With hybrid DFT (HSE06), we obtain for an O atom (bonded to 2 Si at 1.62 to 1.63 Å with an angle of 148°; 3.0 Å from the defect's centre; 1.1 Å into the amorphous SiO2 from the interface) at a Si dangling bond (backed by three Si, a model of the Pb1 centre) with added F (charge 0; 0.2 Å into the Si from the interface) in a stack of SiO₂/Si(001) (model 3) (remark: one small model of the interface) a ground-state IAO charge of O of -0.91 e.
With hybrid DFT (HSE06), we obtain for an O atom (bonded to 2 Si at 1.63 to 1.64 Å with an angle of 148°; 5.5 Å into the amorphous SiO2 from the interface at the Si face (0001) of 4H-SiC) in a stack of SiO2 on the polar faces of 4H-SiC (remark: one small model of the interface) a ground-state IAO charge of O of -0.92 e.
With hybrid DFT (HSE06), we obtain for an O atom (bonded to 2 Hf at 1.93 to 1.95 Å with an angle of 118°; 0.4 Å into the orthorhombic HfO2 from the interface) in a stack of o-HfO₂(100) on a-SiO₂ (remark: one small model of the interface) a ground-state IAO charge of O of -0.70 e.